ordered In<sub>0.625</sub>Ga<sub>0.375</sub>Te<sub>0.125</sub>Se<sub>0.875</sub> (space group Pm, no. 6), As atom occupying a Se lattice site (As<sub>Se</sub>) (site 1 of 7), dopant: As, 14.3%; DFT-LDA; calculated occupied-unoccupied gap: 0.000 eV
In1 Rh5 Sc4 (space group P4/mmm, no. 123), neutral antisite Sc on the Rh sublattice (Sc<sub>Rh</sub>) (next to 8 Sc), 40-atom simulation cell; HSE; calculated occupied-unoccupied gap: 0.000 eV